DFT results

## GeO (Pmn21)
rev-vdW-DF2 results
mean electron effective mass: 0.44 electron masses

## HfSnO4 (P21), on the lattice of HfTiO4
PBEsol results
mean electron effective mass: 0.75 electron masses

## KLaMg2O4 (P4/mmm), (001) biaxial strain, ε = -3%
PBEsol results
mean electron effective mass: 0.36 electron masses

## Na2Nb2O3S3 (R3)
PBE results
mean electron effective mass: 0.98 electron masses

## ordered MoS0.75SeTe0.25 (Cm), under uniaxial strain of -0.8% in the [010] direction
PBE+D3(BJ) results
remark: doubtful
mean electron effective mass: 0.58 electron masses

## ordered CuGa0.5Al0.5S2 (I-4), (001) biaxial strain, ε = +1.5%
vdW-DF2 results
mean electron effective mass: 0.17 electron masses

## ordered Ge0.25Si0.75O2 (C2), +2% biaxial strain in (001), no Poisson relaxation
PBEsol results
mean electron effective mass: 0.62 electron masses

## WMoSe4 (P-6m2), +1% biaxial strain in the (0001) plane
PBE+D3(BJ) results
mean electron effective mass: 0.52 electron masses

## ordered Sn0.75Ge0.25O2 (Pmmm), [001]–[010] shear strain: +1.5%
PBE results
mean electron effective mass: 0.16 electron masses

## anti-CdCl2-type Cs2O (R-3m), (0001) biaxial strain, ε = -3.6%
PBE+D3(BJ) results
mean electron effective mass: 0.37 electron masses

## YLaSi2O7 (C2), in the unit cell of YLuSi2O7
PBEsol results
mean electron effective mass: 0.57 electron masses

## CdMnS2 (R-3m)
PBE results
remark: doubtful: the gap is so narrow that the bands may be inverted
mean electron effective mass: 0.31 electron masses

## K3NbO8 (I-42m), in the unit cell of Rb3NbO8
PBE results
mean electron effective mass: 2.47 electron masses

## NaLaHf2O6 (Amm2)
PBEsol results
mean electron effective mass: 0.75 electron masses

## CsGeBrCl2 (P4/mmm), in the unit cell of CsSnBrCl2
PBE results
mean electron effective mass: 0.22 electron masses

## Bi2InSbTe6, sheet
PBE+D4 results
mean electron effective mass: 0.32 electron masses